Simulation summary

Nb1 Pd1 Si1 (Pnma, no. 62), -1% uniaxial strain parallel to [100] by r²SCAN+D3(BJ)+SOC → calculated band gap 0.00 eV
Cu2 Fe1 Ni9 (P4/mmm, no. 123), +2.4% uniaxial strain parallel to [001] by DFT (r2SCAN) → net magnetic moment μ 0.72 μB per atom
Cd1 Ge1 O8 Zn5 (Immm, no. 71) by DFT-PBEsol → formation energy per atom -1.41 eV per atom
Al2 As2 Ga3 In1 Sb4 (P1, no. 1), -1% uniaxial strain parallel to [010] by hybrid DFT (HSE06) → calculated lowest direct band-gap energy E$_{dir}$ 1.067 eV, elastic strain energy 0.696 meV/atom, uniaxial stress (tension positive) -0.856 GPa
C1 N1 Nb1 Ta1 (C2/m, no. 12) by DFT (r2SCAN) → DOS within ~0.2 eV of E$_F$ 0.285 states/eV per atom
Cu2 Ga2 Hg1 S5 (Cm, no. 8) by MACE-MPA-0 (machine-learned potential) (remark: without LO-TO splitting) → ω$_{max}$(Γ) 339 cm⁻¹
Hg5 Se5 Te1 Zn1 (P3, no. 143) by OFR2 → formation energy per atom -0.28 eV per atom
Al1 C2 Ta1 W2 (P6$_3$/mmc, no. 194) by DFT (r2SCAN) → DOS within ~0.4 eV of E$_F$ 0.490 states/eV per atom
Be1 Pb1 S2 (R$\bar{3}$m, no. 166), at a pressure of 1.5 GPa by DFT (r2SCAN) → DOS within ~0.2 eV of E$_F$ 0.058 states/eV per atom
Ag1 S2 Sc1 (P3m1, no. 156) by DFT (r2SCAN) → bulk elastic modulus 74 GPa
Ag1 La1 Se3 Sr1 (C2/m, no. 12), biaxial ε$_∥$ = +0.75%, (010) plane by DFT-PBEsol → V/N 27.2 Å³/atom
CoAu3Sn4 (P-3m1) by DFT (r2SCAN) → elastic constant C$_{33}$ 163.6 GPa, elastic constant C$_{44}$ 42.58 GPa, polycrystalline Poisson's ratio ν (Hill average) 0.350, longitudinal wave velocity of the polycrystalline aggregate 3.604 km/s, v$_t$ (polycrystal) 1.730 km/s, Debye temperature from elastic wave velocities 209.9 K